First-principles data

At the r2SCAN+SOC level, Lu5BiS4 [No. 71] (remark: doubtful: it includes the strain energy of another functional's geometry) shows an E_f of -1.76 eV/atom.
According to GAM, Nb3MoRu2 [No. 123] has an E_f of -0.22 eV/atom.
According to hybrid DFT (HSE06), InAlW2O8 [No. 164] has a volume of 17.0 Å^3/atom.
According to DFT (r2SCAN), Ba2CaRuSe6 [No. 87] (-2.4% isotropic strain within the (001) plane) has a calculated energy gap of 0.15 eV.